{"formula": "Ru_Ni in NiSi2(111) (Si-terminated, site depth 0.7 Å)", "xc": "BEEF-vdW on rescaled rev-vdW-DF2 geometries", "remark": "the same calculation in rev-vdW-DF2 missed its lab check on pure metals", "Ru-for-Ni substitutional energy E_subst (reference states: pure solid Ru, pure ferromagnetic solid Ni) [eV]": -0.14, "ΔE_seg (this site minus the equivalent site at 3.8 Å depth) [eV]": 0.22}
{"formula": "bare TiN(100)", "case": "reaction Et2S2 → C2H5S* + C2H5S* (Et2S2 = diethyl disulfide), 1.16 nm² cell, gas at 10 Pa", "xc": "transition-state theory on r2SCAN+rVV10", "remark": "this method missed its lab check on sticking probabilities; an upper limit; no saddle was found", "log10(net TOF / s⁻¹) at 150 °C, without competing reactions": 4.4, "log10(net TOF / s⁻¹) at 250 °C, without competing reactions": 4.3, "log10(net TOF / s⁻¹) at 350 °C, without competing reactions": 4.3, "log10(net TOF / s⁻¹) at 450 °C, without competing reactions": 4.2}
{"formula": "AlHCl_ads → AlCl_ads + H_ads on aluminum-terminated Al3Ta(110)", "xc": "harmonic transition-state theory on RPBE//rev-vdW-DF2", "log10(k_f/s⁻¹) at 200 °C": 6.5, "log10(k_f/s⁻¹) at 300 °C": 7.8, "log10(k_f/s⁻¹) at 400 °C": 8.6}
{"formula": "a-SiO2 with a surface OH coverage of 4.1 per nm²", "case": "reaction Mo(cht)(CO)3 → Mo(cht)(CO)2* + CO (Mo(cht)(CO)3 = tricarbonyl(cycloheptatriene)molybdenum) at a full inhibitor layer of butylphosphonic acid (bound by BuPO3H2 + OH* → PC4H10O3* + H2O; 3.4 per nm²), less one molecule per cell,, surface cell area 1.45 nm², p = 10 Pa", "xc": "transition-state theory on ωB97M-V//r2SCAN+rVV10", "remark": "not checked against measurements; a spectator ligand has slipped on or left its metal; from a constrained structure, not a true saddle; one patch of a glass that a learned potential made; the slab has a lower form; with estimated vibrations", "log10(net TOF / s⁻¹) at 150 °C, without competing reactions": -16.2, "log10(net TOF / s⁻¹) at 250 °C, without competing reactions": -13.4, "log10(net TOF / s⁻¹) at 350 °C, without competing reactions": -11.4}
{"formula": "transition state in the aqueous cleavage of the Si-Si bond of SiH3-SiH3 (a cluster model of silicon) by water (helped by HF)", "case": "3 further explicit waters, etchant at 1 mol/L, direct path with no adduct; at this point: Si-O forms, Si-Si breaks and 5 H transfers", "xc": "ωB97M-V/SMD//B3LYP-D4", "Wiberg bond order between the central Si and the leaving Si": 0.16, "intrinsic atomic orbital partial charge on the central silicon atom [e]": 0.96, "IAO partial charge of the leaving silicon atom [e]": -0.21, "Wiberg index of the developing Si···O bond": 0.64}
{"formula": "non-crystalline In-Zn oxide of metal composition In:Zn = 1:5", "case": "Zn atom (bonded to 4 O; 3.44 Å from the defect) at interstitial H (charge -1; as H on metal; nearest metals Zn at 1.6 Å, Zn at 1.7 Å, Zn at 2.7 Å, Zn at 2.7 Å and Zn at 2.8 Å)", "xc": "r²SCAN", "remark": "not checked against measurements; a learned potential made the glass; usually not the lowest form at this charge; without the cell's charged background, about 0.2 eV higher per unit of positive charge; with the core hole its sign may differ", "initial-state zinc 1s core-electron binding energy minus its mean value in the film without defects [eV]": 0.14, "Zn 1s binding energy shift without final-state effects, relative to the same atom in the absence of the defect [eV]": 0.07}
{"formula": "gaseous ZrCl3Br⁺", "case": "doublet, cation of: bromotrichlorozirconium", "xc": "ωB97X-D3(BJ)", "highest chlorine atomic spin population (Hirshfeld)": 0.33, "net Hirshfeld spin population at the Br site": 0.67}
{"formula": "a-HfO2 with a surface OH coverage of 6.7 per nm²", "case": "reaction Hf(NMe2)4 → HfC8H24N4(H)* (in which the surface's O-H bond parts, with what it took from the surface in brackets; Hf(NMe2)4 = tetrakis(dimethylamido)hafnium) at a full inhibitor layer of hexafluoroacetylacetone (enol) (bound by Hhfac + OH* → C5HO2F6* + H2O; 2.5 per nm²), lateral cell area: 1.19 nm²", "xc": "optB88-vdW//r2SCAN+rVV10", "remark": "not checked against measurements; one patch of a glass that a learned potential made; other bonds change too", "E(adsorbed products) − E(separated reactants) [eV]": -0.59}
{"formula": "gas-phase WF2Cl2 fragmenting into WF2Cl and atomic chlorine", "xc": "B2GP-PLYP-D3(BJ)//ωB97X-D3(BJ)", "remark": "not checked against measurements", "bond dissociation energy at 0 K [eV]": 3.76}
{"formula": "SiMe3F adsorbed on bare Rh(111)", "case": "undissociated, 1.01 molecules/nm²", "xc": "r2SCAN+rVV10", "shortest F(adsorbate)-Rh(surface) bond length [Å]": 2.45, "largest Δd(Si-F) on adsorption [Å]": 0.026}
{"formula": "amorphous phase of InGaZnO4 (270 K/ps quench)", "case": "Zn atom (bonded to 4 O at 1.95 to 2.07 Å), defect-free quenched configuration #5", "xc": "r²SCAN", "remark": "such values missed their lab check; a learned potential made the glass", "electric quadrupole interaction constant C_Q(⁶⁷Zn) [MHz]": 20.9, "electric field gradient asymmetry parameter": 0.73}
{"formula": "amorphous multicomponent oxide with In, Ga and Zn cations in a mole ratio of 1:1:2", "case": "O atom (bonded to 1 In, 1 Ga and 1 Zn; 2.85 Å from the defect) at an O vacancy holding one H (charge -1; as H on metal; the missing O was bonded to 2 Ga and 1 Zn; nearest metals Ga at 1.6 Å, Zn at 2.0 Å, In at 3.0 Å, Zn at 3.2 Å and Zn at 3.4 Å)", "xc": "HSE06 on r2SCAN geometries", "remark": "such values missed their lab check; a learned potential made the glass; it may ionize in a larger cell; metals trap two of the electrons, and in HSE06 such forms are almost never as stable as charge +1; includes a lasting rearrangement of the glass", "¹⁷O QCC (C_Q) [MHz]": 5.84}
{"formula": "HfCuSi2", "sg": "P4/nmm", "case": "DFT-r2SCAN optimised crystal structure", "xc": "PBEsol + Boltzmann transport with a constant relaxation time", "remark": "the same calculation in r2SCAN missed its lab check on Hall coefficients for a constant mean free path", "ordinary Hall effect (OHE) coefficient in a weak a-axis magnetic field at 295 K (negative for electrons) [×10⁻¹⁰ m³/C]": 4.36, "low-field ordinary R_H (295 K, H ∥ c) [×10⁻¹⁰ m³/C]": 0.238, "ordinary R_H at 295 K (low-field limit, directional average, negative if electron-like) [×10⁻¹⁰ m³/C]": 2.98}
{"formula": "gas-phase reaction ZrPh(OMe)3 → Zr(OMe)3 + Ph", "xc": "a collision-limit estimate on ωB97M-V//PBE0-D3(BJ)", "remark": "not checked against measurements", "log10 of an upper bound on the high-pressure rate constant in s⁻¹ at 200 °C": -18.4, "log10 of an upper bound on the high-pressure rate constant in s⁻¹ at 300 °C": -11.7, "log10 of an upper bound on the high-pressure rate constant in s⁻¹ at 400 °C": -7.1}
{"formula": "the gas-phase dissociation Co(OMe) → Co + OCH3", "xc": "CCSD(T)//ωB97X-D3(BJ)", "remark": "not checked against measurements; a ground state's spin is unsure", "bond dissociation energy at 0 K [eV]": 3.22}
{"formula": "elementary step CHCHCHO* + * → CHCHCH* + O* on Cu(111)", "xc": "harmonic transition-state theory on r2SCAN+rVV10//rev-vdW-DF2", "remark": "the same calculation in rev-vdW-DF2 missed its lab check on barriers", "log10(k_f/s⁻¹) at 200 °C": -2.2, "log10(k_f/s⁻¹) at 300 °C": 0.4, "log10(k_f/s⁻¹) at 400 °C": 2.2, "log10 of the reverse rate constant in s⁻¹ at 300 °C, per site at unit coverages": 3.4}
{"formula": "Ta", "sg": "Im-3m", "case": "vacancy-mediated aluminum diffusion, on the Ta sublattice, in a pair with one Ta vacancy", "xc": "RPBE on r2SCAN geometries", "remark": "not checked against measurements", "3D migration barrier [eV]": 0.83, "E_saddle,max (solute hops) − E_min (solute–vacancy pair) [eV]": 0.74, "solute–vacancy binding energy (positive = attractive) [eV]": 0.37}
{"formula": "Mo3Al", "sg": "Pm-3n", "xc": "PBEsol on rescaled r2SCAN geometries", "remark": "not checked against measurements", "bulk ballistic conductance per unit area along [001] at 300 K [×10¹⁵ S/m²]": 0.556}
{"formula": "Co (10-10)", "xc": "RPBE", "mean d-band energy of surface-layer Co relative to the Fermi energy [eV]": -1.37}
{"formula": "adsorbed Ni atom on suspended single-layer penta-PdSe2", "xc": "rev-vdW-DF2", "remark": "depends on the cell's size; its spin or shape changed in this method; not checked against measurements", "formation energy of the neutral defect relative to bulk fcc Ni [eV]": 1.35}
{"formula": "amorphous multicomponent oxide with In, Ga and Zn cations in a mole ratio of 1:3:6", "case": "O atom (bonded to 1 Ga and 3 Zn; 3.84 Å from the defect) at an O vacancy holding one H (charge +1; as H on metal; the missing O was bonded to 1 In, 1 Ga and 1 Zn; nearest metals Ga at 2.0 Å, Zn at 2.3 Å, In at 2.7 Å, Zn at 3.3 Å and Zn at 3.5 Å)", "xc": "r²SCAN", "remark": "such values missed their lab check; a learned potential made the glass; includes a lasting rearrangement of the glass", "¹⁷O QCC (C_Q) [MHz]": -1.24, "electric field gradient asymmetry parameter": 0.81}
{"formula": "BCl3 on H-covered Ru(0001) (θ_H = 1 ML, fcc hollows)", "case": "undissociated, 0.99 molecules/nm²", "xc": "vdW-DF2", "remark": "not checked against measurements", "energy of adsorption, negative when adsorption is favorable [eV]": -0.35}
{"formula": "NiAl (210) surface", "sg": "Pm-3m", "case": "unreconstructed, vicinal to (110), second most stable step-edge termination (PBEsol, mid-range chemical potentials), lowest-coordinated atom 8-fold Ni, deficit of 0.5 Al atoms per period relative to bulk plus terraces", "xc": "RPBE on rescaled PBEsol geometries", "remark": "not checked against measurements", "surface energy per unit area (chemical potentials midway between the pure elements' limits) [J/m²]": 1.99}
{"formula": "SiO adsorbed on Al/Ir-terminated IrAl(110)", "xc": "detailed balance with unit sticking on r2SCAN+rVV10//rev-vdW-DF2", "remark": "the same calculation in rev-vdW-DF2 missed its lab check on binding energies; a pose that displaces a surface atom is lower", "log10(k_d/s⁻¹) for desorption at 200 °C": -18.2, "log10(k_d/s⁻¹) for desorption at 300 °C": -12.3, "log10(k_d/s⁻¹) for desorption at 400 °C": -8.1}